{"compound": "ErNiGa2", "space_group": "Cmcm", "method": "r2SCAN meta-GGA", "Er 5d projected DOS at the Fermi level (states/eV per Er atom)": 0.54, "Ni 3d projected DOS at the Fermi level (states/eV per Ni atom)": 0.30, "Ga 4s projected DOS at the Fermi level (states/eV per Ga atom)": 0.021, "Ga 4p projected DOS at the Fermi level (states/eV per Ga atom)": 0.23}
{"compound": "Ag2Nb3TeS6", "space_group": "Amm2, orthorhombic", "method": "r2SCAN meta-GGA", "g(EF) [per eV per atom]": 0.33}
{"compound": "LiBa2UTe5 (lithium barium uranium telluride)", "space_group": "Cmc21, orthorhombic", "method": "HSE06 hybrid DFT", "calculated energy gap [eV]": 0.44}
{"compound": "Y2CuAuGe2", "space_group": "P3m1", "method": "HSE06 hybrid DFT", "bandgap calculated with spin–orbit coupling (SOC) [eV]": 0.00}